Q: What does r2SCAN+rVV10 give for ordered MgTe0.5S0.5 (space group No. 122)?
A: The hole effective mass mh* in the (001) plane is 4.8 m_0 and the hole effective mass along the c axis is 1.9 m_0.